## cesium vanadium telluride (Cs3VTe4) (Pnma)
r2SCAN+rVV10 results
K0: 14 GPa

## potassium sodium gallium oxide (K3NaGa4O8) (Pca21)
r2SCAN results
E_f: -2.03 eV per atom

## ThSiO4 (I41/a), gap: HSE06, wavelength: 589, thickness: 500
r2SCAN with independent particles and HSE06's gap results
spread of the absorption onset energy E_onset between polarisations: 0.03 eV
α at λ = 589 nm: 0.00 per μm
photovoltaic efficiency limit for an absorber thickness of 500 nm: 0.0 %
high-frequency dielectric constant ε∞ in the independent-particle approximation: 3.53
Abbe coefficient: 60.6

## Ag2Ti2O10AsP (Pna21)
r2SCAN+rVV10 results
modulus of rigidity (G): 44 GPa
elastic modulus: 110 GPa

## NH4AlGeO4 (I-4)
r2SCAN results
calculated density: 2.60 g/cc
energy above the convex hull of competing phases: 14 meV/atom
cohesion energy: 4.51 eV per atom

## tin sulfide (SnS) (P-43m)
HSE06 results
calculated Eg: 0.92 eV
expt.: SnS (Pnma): band gap = 1.09 eV

## intermetallic NbCd4 (I4/mmm)
r2SCAN results
E_f: 0.09 eV per atom

## magnesium zinc oxide (MgZn2O3) (Imm2)
PBEsol, with the gap widened to HSE06's results
high-frequency dielectric constant with the band gap corrected to the HSE06 value: 3.5
static dielectric constant ε0 with a scissor correction to the HSE06 gap: 7.7

## WSi (P-6m2)
Boltzmann transport with scattering in proportion to the density of states (r2SCAN's bands fitted to HSE06's, with spin-orbit coupling) results
S (undoped, T = 600 K, τ⁻¹ ∝ DOS): 2 μV/K
thermopower at 600 K for electron doping of 10²⁰ cm⁻³ in the DOS scattering model: 1 μV/K
Seebeck coefficient at 600 K and a hole concentration of 10²⁰ cm⁻³ (scattering rate proportional to the DOS): 2 μV/K

## MoTaCN (Pmm2)
r2SCAN results
modulus of rigidity (G): 254 GPa
elastic modulus: 616 GPa

## lithium palladium hydride (Li2PdH3) (Cmmm)
r2SCAN results
calculated density: 4.40 g/cc
energy above the convex hull of competing phases: 22 meV/atom
cohesion energy: 2.77 eV per atom
density of states at the Fermi level: 0.09 per eV per atom

## intermetallic LiPd2Sn (Fm-3m)
r2SCAN results
E_f: -0.64 eV per atom

## K2US4 (I4/mmm)
r2SCAN results
atomic volume: 30.1 Å^3/atom

## LaKP2Se6 (P21/c)
r2SCAN+rVV10 results
calculated Kane energy parameter of the lowest vertical band-to-band transition: 0.16 eV

## SrRbCs2SiS4Br (P21/c)
r2SCAN results
K0: 17 GPa

## Ga3AlP4 (I-42m)
r2SCAN results
net magnetization: 0.00 μB/atom